- TaW$_{2}$Ru (Pm, no. 6): MS-B86bl near-Fermi-level density of states (DOS, window half-width ≈ 0.2 eV) 0.852 states/eV per atom, mean Fermi speed 4.063 10⁵ m/s
- K$_{2}$BeO$_{2}$ (I4/mmm, no. 139): hybrid DFT (HSE06) cell volume per atom 18.5 A^3/atom
- BaGeS2 (Pm): DFT-PBEsol (remark: doubtful) static k value 22.2
- LaSc$_{2}$InN$_{4}$ (Pmmm, no. 47): DFT (r2SCAN) D$_{calc}$ 6.083 g/cm3, mean NN distance 2.321 Å, a-axis lattice constant 3.342 Å, b-axis lattice constant 4.898 Å, lattice parameter c 6.663 Å, La-site bond length averaged over the 6 nearest neighbours 2.453 Å
- AuAg$_{4}$In (Pm, no. 6): hybrid DFT (HSE06) near-Fermi-level density of states (DOS, window half-width ≈ 0.4 eV) 0.235 states/eV per atom
- φ-AgIn2 (I4/mcm): optB88-vdW near-Fermi-level density of states (DOS, window half-width ≈ 0.2 eV) 0.423 states/eV per atom
- PbZnSeTe (P3m1, no. 156), with the lattice vectors of CdZnSeTe: BLYP computed E$_{g}$ (direct) 0.946 eV
- TaNbC (P31m, no. 157): vdW-DF-cx near-Fermi-level density of states (DOS, window half-width ≈ 0.2 eV) 0.392 states/eV per atom
- Ta$_{2}$NbRu$_{2}$Cu (P4mm, no. 99): PET-OMat-S (machine-learned potential) (remark: doubtful: it relaxed to a cell whose proportions differ from the given one's by over 8%) cell volume per atom 15.7 A^3/atom
- VMnGa (I4mm, no. 107), uniaxial strain ∥ [001]: +1.5%: DFT (r2SCAN) a-axis lattice constant 2.954 Å, lattice parameter c 8.648 Å, D$_{calc}$ 7.730 g/cm3, mean NN distance 2.457 Å, minimum first-shell distance around Ga 2.586 Å, longest Ga bond length in the first coordination shell 2.954 Å
- CdZn$_{2}$O$_{3}$ (P3m1, no. 156): hybrid DFT (HSE06) computed E$_{gap}$ 1.59 eV
- W$_{2}$Mo$_{2}$Si$_{7}$Ge (I4mm, no. 107), at 4.5 GPa: AM05 cell volume per atom 13.2 A^3/atom
- YCuSn (P4/nmm): r2SCAN-L computed E$_{gap}$ 0.00 eV
- Y3Cd2Ag (P4/mmm): MS-PBEl E$_{form}$ -0.43 eV atom⁻¹
- Mg$_{2}$SeS (P3m1, no. 156), 4:4 superlattice: PET-OMAD-S (machine-learned potential) average κ$_{L}$ at 300 K 7.446 W/(m·K), lattice thermal conductivity perpendicular to the c axis at 300 K 9.496 W/(m·K), c-axis phonon thermal conductivity κ$_{ph}$ at T = 300 K 3.346 W/(m·K), lattice thermal conductivity (κ$_{xx}$ + κ$_{yy}$ + κ$_{zz}$)/3 at 300 K with one isotope per element 7.746 W/(m·K)
- YScInN$_{3}$ (I4mm, no. 107): DSH computed E$_{gap}$ 1.90 eV